PBEsol ΔSCF on r²SCAN+rVV10 geometries run on OH-terminated m-HfO2(-111) (terminal OH: 2.3 nm⁻², bridging OH: 2.3 nm⁻²), surface Hf atom (bonded to 5 O, and to C of the adsorbate; 1.8 Å below the adsorbate-free surface's top heavy atom) beside intact adsorbed CF2, coverage 0.76 per nm² (remark: its lab check passed, but had no case like this; its calibration, in a metal, may not carry over; at best metastable, as a reacted form is lower; a bond of the surface opens; less sure for a transition metal in a compound) finished: Hf 4f7/2 core ionization energy (relative to the vacuum level of the surface with no adsorbate, calibrated using one experimental peak) = 20.94 eV